When fcc Ir [Fm-3m] is calculated with HSE06, the electronic density of states near the Fermi level (within about 0.2 eV) is 0.721 states/eV per atom and the mean Fermi velocity ⟨vF⟩ is 9.563 10⁵ m/s. We ran r2SCAN+SOC on Mo₃Ta [Fm3̄m] and found that its electronic density of states near the Fermi level (within about 0.2 eV) is 0.479 states/eV per atom and its mean Fermi velocity ⟨vF⟩ is 6.920 10⁵ m/s. When FeLuO₃ orthoferrite(100) (8.3 Å thick film) is calculated with PBEsol, the electronic density of states near the Fermi level (within about 0.2 eV) is 0.448 states/eV per atom and the spin polarization P close to the Fermi level is -70.72 %. When Mo₅WNb₄(110) [P4/mmm] (6.8 Å thick film) is calculated with r2SCAN, the electronic density of states near the Fermi level (within about 0.2 eV) is 1.114 states/eV per atom. When SrCaAg3 [Cmcm] is calculated with PBEsol+D3(BJ), the electronic density of states near the Fermi level (within about 0.2 eV) is 0.473 states/eV per atom. When CoHfSi(100) [I4/mmm] (3.7 Å thick film) is calculated with r2SCAN, the electronic density of states near the Fermi level (within about 0.2 eV) is 1.158 states/eV per atom. We ran SOGGA on Al₂ZnAu₈(001) [P1̄] (13.2 Å thick film) and found that its electronic density of states near the Fermi level (within about 0.2 eV) is 0.302 states/eV per atom. We ran r2SCAN on BiZrHf(001) [Pnma] (14.2 Å thick film) and found that its electronic density of states near the Fermi level (within about 0.2 eV) is 0.868 states/eV per atom. When a thin (100)-oriented layer of Al₃Ag₄ (parent-cubic {211} orientation, thickness of about 11 Å, with replacement of the outermost silver by lithium) is calculated with HSE12s, the electronic density of states near the Fermi level (within about 0.2 eV) is 0.303 states/eV per atom. We ran HSE03 on the (100) surface of TaCo2Al5 [I4/mmm] (3.9 Å film) and found that its electronic density of states near the Fermi level (within about 0.2 eV) is 0.390 states/eV per atom, its spin polarization P close to the Fermi level is -34.28 % and its largest local spin magnetic moment μ_spin is 1.757 Bohr magnetons. We ran PBEsol on Ni₂Si(100) [P4/nmm] (15.3 Å thick film) and found that its electronic density of states near the Fermi level (within about 0.2 eV) is 0.307 states/eV per atom. We ran PBEsol on the (001) surface of PtBiSe [P213] (9.7 Å film) and found that its electronic density of states near the Fermi level (within about 0.2 eV) is 0.401 states/eV per atom. When tetragonal Al₃Zr(100) (4.0 Å thick film) is calculated with PBEsol, the electronic density of states near the Fermi level (within about 0.2 eV) is 0.654 states/eV per atom. We ran HSE12 on Ga₅Co₂Sr(100) [Immm] (5.9 Å thick film) and found that its electronic density of states near the Fermi level (within about 0.2 eV) is 0.318 states/eV per atom. We ran LDA on a sheet of Zr2Se3Te [Cm] (2 layers) and found that its electronic density of states near the Fermi level (within about 0.2 eV) is 0.140 states/eV per atom. We ran r2SCAN on the (110) surface of Li2MgIn [Fm-3m] (7.0 Å film) and found that its electronic density of states near the Fermi level (within about 0.2 eV) is 0.424 states/eV per atom.